Crystal	Symmetry	System	Method	Remark	Result	observed
As1 Rh1 Zr1(110) slab	F-43m, cubic	d_slab = 4.3 Å	DFT-LDA	-	ionization potential 4.2 eV	-
Pd1 S2 V1(11-20) slab	P-6m2, hexagonal	d_slab = 6.1 Å	r²SCAN+SOC	-	density of states within about 0.2 eV of the Fermi level 0.587 states/eV per atom	-
Al1 O1 Sr3	Pm-3m, cubic	-	vdW-DF-cx	-	volume 27 Å³/atom	-
F6 Mg1 Mn1 Rb2	Fm-3m, cubic	calcium-for-magnesium substitution (CaMg), substitution level 1/4	vdW-DF	doubtful: it includes the strain energy of another functional's geometry	substitution energy -1.1 eV	-
Cl1 Cs1 F2	R-3m, rhombohedral	-	r²SCAN+D4	-	computed widest gap near the Fermi level 4.117 eV; computed gap between filled and empty levels 4.117 eV	-
Ag2 Se3 Sn1	Cm, monoclinic	neutral selenium-site vacancy (VSe) (next to 3 Ag and 1 Sn), cell size N_atoms = 36	r²SCAN+D3(BJ)-ATM	-	computed widest gap near the Fermi level 0.448 eV; computed gap between filled and empty levels 0.448 eV	undoped Ag2 Se3 Sn1 (phase not stated): band gap 0.81 eV (293 K, photoelectric gap, photoconductivity)
Nd1 S2 Tl1	R-3m, rhombohedral	bismuth-for-neodymium substitution (BiNd), substitution level 1/7	r²SCAN	-	density of states within about 0.4 eV of the Fermi level 0.049 states/eV per atom; spin polarisation near the Fermi level 97.17 %; net spin moment of the cell 18 μB; largest spin moment on one atom 2.740 μB	-
Ru2NiAg	Cmmm	Cu substituting for Ag, 1 in 9	r²SCAN	-	substitution energy -1.0 eV	-